{"formula": "H_i defect in amorphous In-Ga oxide, cation ratio In:Ga = 2:1", "case": "simulation cell of 180 atoms, sample ID 6, Fermi level at the conduction band bottom, energies vs. ½H2", "xc": "r2SCAN", "remark": "a learned potential made the glass; the activation energy is too high, to judge by measurements", "combined formation (lowest) and long-range migration energy, E_f + Eb, in the +1 charge state [eV]": 0.08}